Computed values

Q: What does DFT (PBEsol) give for diamond-cubic Ge in Fd-3m (at 1 GPa)?
A: The lattice parameter a is 5.644 Å, the density ρ is 5.366 g/cm3, the avg. NN distance r_NN is 2.444 Å, the shortest Ge–neighbor distance in the first coordination shell is 2.444 Å, the maximum first-shell Ge–neighbour separation r_max is 2.444 Å and the relative volume change is -1.433 %.
In experiments on Ge (diamond, Fd-3m) at ambient pressure, a = 5.66 Å (300 K) and the density is 5.35 g/cm³ (293 K).